DFT results

crystal	space group	case	method	remark	result
(101̄0) Bi₂CoIn₆ surface	#189	20.7 Å thick	DFT-LDA	doubtful: it includes the strain energy of another functional's geometry	surface energy 0.4 J/m2
(100) CdC₄N₂H₄Cl₂ surface	#12	5.8 Å thick	DFT-LDA	-	ionization potential 6.2 eV
AlGa₄Sb₃Se₃	#25	-	r2SCAN meta-GGA	-	formation energy -0.4 eV/atom
Be2Ru	P63/mmc	neutral Ru-on-Be antisite (site 1 of 2), 36-atom cell, Be-rich	DFT-LDA	doubtful: it includes the strain energy of another functional's geometry	formation energy 2.6 eV
(101̄1) Cu₃Pd₃Pt surface	#148	11.0 Å thick	r2SCAN meta-GGA	-	work function 4.9 eV
S₃TeW₂	#156	S_Te× center (site 2 of 2), 36-atom supercell	r2SCAN+D3(BJ)	-	theoretical gap between filled and empty levels 0.021 eV
Al₂Ga₆N₇P	#156	P_N× center (site 5 of 7), 48-atom supercell	r2SCAN meta-GGA	-	density of states within about 0.4 eV of the Fermi level 0.055 states/eV per atom
(010) In₂MnO₈Te surface	#65	10.4 Å thick	r2SCAN meta-GGA	-	largest spin moment on one atom 2.715 μB